Computed values

compound; space group; method; calculated band gap [eV]
Ni₅O₁₂Pb₂; P2/m; r2SCAN+rVV10; 0.33